First-principles data

ZrTeFI (space group P1, no. 1) by r2SCAN+D3(BJ) → energy relative to the R3m order with 40% unlike pairs 11.93 meV/atom
Y2FeC (space group Immm, no. 71), alternating spin-up and spin-down (001) planes by r2SCAN+SOC → calculated band gap 0.00 eV
CaLaMg (space group I4mm, no. 107) by RPA@r2SCAN (remark: doubtful: it includes the strain energy of another functional's geometry) → formation energy -0.02 eV per atom
α-Mg2V2O7 (space group P21/c), -2% uniaxial strain along [010] by r2SCAN+D3(BJ)-ATM → energy relative to the unstrained cell 2.118 meV/atom, uniaxial stress, positive in tension -2.905 GPa